{"compound": "CH3C(CH2)NCHCHN* → CH2C(CH2)NCHCHN* + H* on the Al-terminated NiAl(100) surface", "method": "optB88-vdW//rev-vdW-DF2", "remark": "the same calculation in rev-vdW-DF2 missed its lab check", "Ea from the adsorbed reactant [eV]": 1.14}